First-principles data

LiNbO3-type magnesium metastannate(11-20) surface, O termination above 2 O, from the bulk band edges | HSE | VBM depth below vacuum: 9.04 eV